{"compound": "LaMg11Zn", "space_group": "C2/m", "method": "r2SCAN", "volume [Å^3/atom]": 23}
{"compound": "CsAgLaBr5", "space_group": "C2/c", "method": "r2SCAN+rVV10", "d_NN(Ag–Br) [Å]": 2.69, "d_NN(La–Br) [Å]": 2.92, "d_NN(Cs–Br) [Å]": 3.52}
{"compound": "TiRhCuZn", "space_group": "F-43m", "method": "r2SCAN", "number of electrons in occupied 3d states per Ti atom": 2.9, "mean energy of the filled titanium 3d states measured from the Fermi level [eV]": -2.31, "number of electrons in occupied 4d states per Rh atom": 8.5, "mean energy of the filled rhodium 4d states measured from the Fermi level [eV]": -2.93, "number of electrons in occupied 3d states per Cu atom": 9.7, "mean energy of the filled copper 3d states measured from the Fermi level [eV]": -3.56}
{"compound": "Sr3Zn2Ga2", "space_group": "C2/m", "method": "r2SCAN", "formation energy [eV/atom]": -0.4}
{"compound": "Pb2CrF6", "space_group": "P-1", "method": "r2SCAN+U", "volume [Å^3/atom]": 15}
{"compound": "CoGa2", "space_group": "I4/mmm", "method": "r2SCAN", "average Bader charge of Co [e]": -0.50, "average Bader charge of Ga [e]": 0.25}
{"compound": "C14H11GdN2O11", "space_group": "P-1", "method": "HSE06", "calculated smallest direct band-gap energy E_g,dir [eV]": 3.80}
{"compound": "Ti3Ru2Sn3", "space_group": "P-62m", "method": "r2SCAN", "calculated E_gap with SO coupling [eV]": 0.00}
{"compound": "FrMn4O8", "space_group": "C2/m", "method": "r2SCAN+U", "volume [Å^3/atom]": 17}
{"compound": "Ba3ZnSb2O9", "space_group": "P63/mmc", "method": "r2SCAN shifted to the HSE06 gap", "direct optical absorption onset E_onset at 1 μm⁻¹ [eV]": 4.50, "calculated onset energy in excess of the band gap E_g [eV]": 0.37, "direct optical absorption onset E_onset at 10 μm⁻¹ [eV]": 5.25, "optical absorption coefficient for vertical transitions at a wavelength of 589 nm [per μm]": 0.00, "photovoltaic efficiency limit of a 0.5 μm film from direct optical transitions [%]": 0.0}
{"compound": "Rb2KTbF6", "space_group": "P21/c", "method": "r2SCAN", "electron band mass [m_0]": 0.54}
{"compound": "SrFe3O(PO4)3", "space_group": "P21/m", "method": "r2SCAN+U", "J_s [T]": 0.24}